DFT (LDA) gives a (111)-oriented surface of Ti2MoIr (space group Fm-3m) an E_surf of 3.17 J m-2.